First-principles data

CH3 adsorbed at Ru(10-15) with 2.4 nm⁻² of pre-adsorbed Me-amd, 1.69 nm² cell, Me-amd: N,N'-dimethylacetamidinate
functional: rev-vdW-DF2
remark: this method missed its lab check on clean surfaces; the clean surface's cell may differ in width
change in adsorbate binding energy from the clean surface (positive = weakened, negative = strengthened): 0.55 eV